Calculated properties

2×1 reconstruction of Si(100) saturated with one H per dimer atom, compared against amorphous SiO2 carrying 4.1 OH per nm², initial uptake of HfCl4 after the inhibitor butylphosphonic acid (100 Pa; a layer with a one-molecule gap in each cell wherever it stays), precursor gas at 10 Pa by transition-state theory on optB88-vdW//r²SCAN+rVV10 (no better than guessing on published processes) (remark: r2SCAN+rVV10 missed its lab check on sticking probabilities; first steps on ideal surfaces, not a film's selectivity; one patch of a glass that a learned potential made; the slab has a lower form; this approach missed its lab check on selectivity; uptake on SiO2 may be too high) → log10 of the uptake rate on hydrogen-terminated silicon relative to SiO2 at 150 °C -4.9, log10 of the uptake rate on hydrogen-terminated silicon relative to SiO2 at 250 °C -4.7, log10 of the uptake rate on hydrogen-terminated silicon relative to SiO2 at 350 °C -4.5